{"formula": "NdRhSe3", "sg": "No. 11", "xc": "r2SCAN", "remark": "4f moments left out", "net spin moment [μ_B/atom]": 0.00}
{"formula": "Zr3Nb2MoC6", "sg": "No. 160", "xc": "r2SCAN", "net spin moment [μ_B/atom]": 0.00}
{"formula": "Ag4AsPSe6", "sg": "No. 8", "xc": "r2SCAN", "net spin moment [μ_B/atom]": 0.00}
{"formula": "Ca3YPd4", "sg": "No. 229", "xc": "r2SCAN", "net spin moment [μ_B/atom]": 0.00}
{"formula": "GeBrCl2", "sg": "C2/c", "xc": "r²SCAN+rVV10", "net spin moment [μ_B/atom]": 0.00}
{"formula": "Tl3TmF6", "sg": "No. 14", "xc": "r²SCAN+rVV10", "remark": "4f moments left out", "net spin moment [μ_B/atom]": 0.00}
{"formula": "SrNb2Se4", "sg": "Pbcm", "xc": "HSE06", "net spin moment [μ_B/atom]": 0.00}
{"formula": "PdZn5", "sg": "No. 189", "xc": "r2SCAN", "net spin moment [μ_B/atom]": 0.00}